| Compound | Space group | Theory | Intraband plasma frequency [eV] | Square root of the mean-square Fermi velocity [×10⁵ m/s] | ρλ [×10⁻¹⁶ Ω m²] | Lowest plasma frequency ωp [eV] | ħω_p (max) [eV] | Product of resistivity and electron mean free path along the most favourable axis [×10⁻¹⁶ Ω m²] |
|---|---|---|---|---|---|---|---|---|
| Y6RhPd2 | Immm | r2SCAN meta-GGA | 1.77 | 2.04 | 35.9 | 1.55 | 2.01 | 33.4 |
| ThReI | R-3m, no. 166 | r2SCAN+rVV10 | 2.21 | 3.34 | 37.7 | 0.18 | 2.71 | 25.2 |
| Y5Al | P4/mmm | r2SCAN meta-GGA | 2.58 | 3.23 | 25.4 | 0.95 | 3.09 | 17.8 |
| Y₉C₄OI₈ | Pmmn, no. 59 | r2SCAN+rVV10 | 1.24 | 2.55 | 92.2 | 0.17 | 1.95 | 41.7 |
| BaSrCuTe₃ | Cmcm, no. 63 | r2SCAN+rVV10 | 1.71 | 2.72 | 46.7 | 0.93 | 2.42 | 24.5 |
| BaCa₂Mg | I4/mmm, no. 139 | r2SCAN meta-GGA | 2.26 | 2.65 | 28.2 | 2.17 | 2.42 | 27.2 |
| HfZr₂N | Immm, no. 71 | r2SCAN meta-GGA | 3.69 | 4.58 | 17.2 | 2.74 | 4.95 | 9.91 |
| CaTiPt2 | P4/mmm | r2SCAN meta-GGA | 4.71 | 4.86 | 12.2 | 3.35 | 5.26 | 10.7 |
| LaRhIn | C2/m, no. 12 | r2SCAN meta-GGA | 2.87 | 3.83 | 24.2 | 2.28 | 3.17 | 20.1 |
| ScRu2Ga | P4/mmm | r2SCAN meta-GGA | 5.82 | 4.86 | 7.83 | 5.34 | 6.67 | 5.80 |
| LaCo12B6 | R-3m | r2SCAN meta-GGA | 2.67 | 2.24 | 18.2 | 2.38 | 2.81 | 17.9 |
| Pd₄AlSb | Pnma, no. 62 | r2SCAN meta-GGA | 3.48 | 6.29 | 26.6 | 3.29 | 3.58 | 24.9 |